Simulation summary

When W2Zr7Ge2C8 (space group P63/mmc) is calculated with r2SCAN, the density is 8.08 g/cm³, the energy above competing phases is 73 meV/atom and the states at Fermi level is 0.20 per eV per atom.